Ruddlesden-Popper Sr2HfO4, stress-free, space group P42/ncm, the ideal Ruddlesden-Popper cell's axes a ≤ b, single domain at 0 K and fixed strain by DFT-PBEsol (remark: not checked against measurements) -> b-axis relative permittivity between −1 and +1 MV/cm 23.7, induced polarisation along the b axis at 1 MV/cm 2.01 μC/cm2, ESD at 1 MV/cm along b 1.01 J/cm³